At the DFT-r2SCAN level, PtSr2GeO6 (space group R-3) shows a magnetic moment of 0.00 μB per atom.
According to r²SCAN+rVV10, TlAgCd2Se4 (space group Pmn21) has a formation energy of -0.46 eV per atom.